Computed values

cleavage of the Si–O bond by aqueous F⁻ in the Si(OSiH3)2F-OSiH3 cluster model of SiO2, extra explicit waters: 3, etchant: 1 M, mechanism: associative / r²SCAN-D4/SMD//B3LYP-D4 (remark: this method missed its lab check) / Gibbs energy of the intermediate relative to the separated reactants (adduct, 25 °C) 1.7 kJ/mol